{"formula": "aqueous [Sb(C2H3O2)(OH)5]⁻", "case": "octahedral, singlet, ligand bound by 1 carboxyl O; ligand, in any protonation state: acetate", "xc": "ωB97M-V/SMD//B3LYP-D4 with no outer waters", "Wiberg bond order from Sb to the ligand's carboxyl O": 0.39, "lowest Wiberg bond order from Sb to hydroxide": 0.58, "highest Wiberg bond order from Sb to hydroxide": 0.62}